DFT results

- BaLuCuAlO5 in P4mm: rSCAN electronic density of states near the Fermi level (within about 0.2 eV) 0.079 states/eV per atom
- La3CuZrS7 in P6_3: HISS calculated band-gap energy 3.21 eV
- RhCo in R-3m: r2SCAN (remark: doubtful: it includes the strain energy of another functional's geometry) relative energy vs. the C2/m polymorph -7.48 meV/atom
- Pt2PdSe6 in P-31c: OFR2 (remark: doubtful: it includes the strain energy of another functional's geometry) energy difference ΔE with respect to the P-31m arrangement having 67% dissimilar-atom pairs 2.813 meV/atom
- Ca2Pt2Hg in Immm: HISS+SOC calculated band-gap energy 0.00 eV
- SrAl2SnO6 in P4/mmm: PBEsol calculated band-gap energy 0.00 eV
- Mg2Sc2Ta in I4/mmm: HSE06 (remark: doubtful: it includes the strain energy of another functional's geometry) heat of formation 0.01 eV atom⁻¹
- HfWN2 in P-6, +1.6% equibiaxial strain in (10-10), other strain components zero: HSE06 calculated band-gap energy 0.00 eV
- Mn4Ga in I4/m: PBEsol heat of formation -0.03 eV atom⁻¹
- V3B4 in Immm, under uniaxial strain of +3% in the [001] direction, other dimensions fixed: optB88-vdW electronic density of states near the Fermi level (within about 0.2 eV) 0.441 states/eV per atom
- Pd7AuIn4 in P-6m2, at the lattice parameters of Ni7AuIn4: r2SCAN power reflection coefficient at 589 nm 67.98 %, optical constant n at 589 nm 1.514, absorption index k at 589 nm 3.549, optical constant n at 193 nm 1.639, absorption index k at 193 nm 1.397
- TiNiAl in P6_3/mmc: PET-OMat-S (machine-learned potential) elastic tensor component C44 29.23 GPa, Poisson's ratio from the Hill-averaged bulk and shear moduli 0.347, longitudinal acoustic velocity (polycrystalline average) 6.009 km s⁻¹, aggregate shear-wave velocity VS 2.906 km s⁻¹, Debye characteristic temperature from elastic data 404.7 K
- PtNi2Ga in I-4m2: r2SCAN cell length a 3.758 Å, cell length c 7.073 Å, ρ 12.71 g/cc, ⟨dNN⟩ 2.580 Å
- Ga2In2P3As in Cc: PET-OMAD-S (machine-learned potential) heat of formation -0.26 eV atom⁻¹
- Heusler MnNi2Sb: WC electronic density of states near the Fermi level (within about 0.2 eV) 0.551 states/eV per atom, average Fermi velocity 4.399 10⁵ m/s, degree of spin polarisation around EF -11.96 %, maximum site-projected spin moment 3.502 μB
- TlTaO4 in P2/c: HSEsol CBM effective mass 0.67 m₀